unsupported (001) nanosheet comprising 2 cationic layers of orthorhombic Pca21-HfO2, polarization along c, 1 OH⁻ adsorbed on the positive surface and 1 H⁺ on the negative surface per 26 Å² cell by HSE06 on r2SCAN+rVV10 geometries (remark: not checked against measurements; rough, as the bare film leaves this phase) => H2O uptake energy of the bare film, normalised to the number of charge pairs placed on its faces (negative if favourable) -0.347 eV